YInBr4 (space group C2/m); r2SCAN+rVV10; CBM effective mass: 0.96 m₀